Simulation summary

With r2SCAN meta-GGA, we obtain for La5AlSi2O13 (P21/m) a bulk modulus B0 of 129 GPa.

With r2SCAN meta-GGA, we obtain for Ta3SiN4 (Pm-3m) a bulk modulus B0 of 295 GPa.

Calculations on spinel MgIn2O4 (Fd-3m) with r2SCAN+rVV10 yield a bulk modulus B0 of 151 GPa.

With r2SCAN+rVV10, we obtain for Zn2GeSe4 (I-42m) a bulk modulus B0 of 44 GPa.

Calculations on Ti3ZnN (Cmcm) with r2SCAN+rVV10 yield a bulk modulus B0 of 164 GPa.

With r2SCAN meta-GGA, we obtain for YRh2 (Fd-3m) a bulk modulus B0 of 167 GPa.

With r2SCAN meta-GGA, we obtain for Na4Mn5O12 (C2/c) a bulk modulus B0 of 124 GPa.

With r2SCAN meta-GGA, we obtain for Ca3YZn4 (P4/mmm) a bulk modulus B0 of 42 GPa.